Simulation summary

| Crystal | Symmetry | Method | Formation enthalpy [eV per atom] |
|---|---|---|---|
| orthorhombic La₃Y₂Bi₄Sb | Imm2 | PBEsol | -1.05 |